Computed values

[HSE06 hybrid DFT] tetragonal TaW₇ [I4/mmm, No. 139]: average volume per atom = 16.0 Å^3/atom
[PET-OMat-S (machine-learned potential)] tetragonal FeTi₂Ga₂ [P4/mbm, No. 127], (001) in-plane biaxial strain of -3%: average volume per atom = 14.6 Å^3/atom
[rVV10] W2SSe3 [Pmm2]: average volume per atom = 20.7 Å^3/atom
[DFT (PBEsol)] tetragonal Al₂GeSe [I-42d, No. 122], (001) in-plane biaxial strain of -1.6%: hole conductivity effective mass (directional harmonic mean) = 0.463 mₑ, strain energy = 3.651 meV atom⁻¹, half-trace of the in-plane stress tensor (compression negative) = -1.511 GPa